Simulation summary

Calculations on gaseous OAc (name: the neutral radical of the acetato ligand) with ωB97M-V//ωB97X-D3(BJ) yield a cation energy change on optimisation from the neutral molecule's geometry (cation isomerises) of -3.64 eV and an energy change on structural relaxation of the anion after vertical electron attachment of -0.69 eV.

With ωB97M-V//ωB97X-D3(BJ), we obtain for gaseous MgCl(SMe) (name: chloro(methanethiolato)magnesium) an energy of the optimised cation relative to the vertically ionised molecule of -0.23 eV and an energy change on structural relaxation of the anion after vertical electron attachment of -0.63 eV.

With ωB97M-V//ωB97X-D3(BJ), we obtain for gaseous SiH (name: silylidyne radical) an energy of the optimised cation relative to the vertically ionised molecule of 0.00 eV and an energy change on structural relaxation of the anion after vertical electron attachment of 0.00 eV.

With ωB97M-V//ωB97X-D3(BJ), we obtain for gaseous Ir(PMe3) (name: (trimethylphosphine)iridium) an energy of the optimised cation relative to the vertically ionised molecule of -0.18 eV.

Calculations on gaseous RhMe(CO)4 (name: tetracarbonyl(methyl)rhodium) with ωB97M-V//ωB97X-D3(BJ) yield an energy of the optimised cation relative to the vertically ionised molecule of -1.08 eV.

With ωB97M-V//ωB97X-D3(BJ), we obtain for gaseous Zr(MeCp) (name: (methylcyclopentadienyl)zirconium) (remark: a ground state's spin is unsure) an energy of the optimised cation relative to the vertically ionised molecule of -0.02 eV.

With ωB97M-V//ωB97X-D3(BJ), we obtain for gaseous SnClI (name: chloroiodotin) an energy of the optimised cation relative to the vertically ionised molecule of -0.26 eV and an energy change on structural relaxation of the anion after vertical electron attachment of -0.25 eV.

With ωB97M-V//ωB97X-D3(BJ), we obtain for gaseous BrF2 (name: bromine difluoride) an energy of the optimised cation relative to the vertically ionised molecule of -1.64 eV and an energy change on structural relaxation of the anion after vertical electron attachment of -0.88 eV.

Calculations on gaseous InCl2(OPh) (name: dichloro(phenoxo)indium) with ωB97M-V//ωB97X-D3(BJ) yield an energy of the optimised cation relative to the vertically ionised molecule of -0.54 eV and an energy change on structural relaxation of the anion after vertical electron attachment of -1.43 eV.

With ωB97M-V//ωB97X-D3(BJ), we obtain for gaseous FeCl2(CO)3 (name: tricarbonyldichloroiron) (remark: a ground state's spin is unsure) an energy of the optimised cation relative to the vertically ionised molecule of -0.38 eV and an energy change on structural relaxation of the anion after vertical electron attachment of -1.07 eV.

Calculations on gaseous GaMe2Br (name: bromodimethylgallium) with ωB97M-V//ωB97X-D3(BJ) yield an energy of the optimised cation relative to the vertically ionised molecule of -0.44 eV.

Calculations on gaseous NOI (name: iodooxonitrogen) with ωB97M-V//ωB97X-D3(BJ) yield an energy of the optimised cation relative to the vertically ionised molecule of -0.47 eV and an E_anion(relaxed, weakly bound fragments) − E_anion(neutral geometry) of -0.89 eV.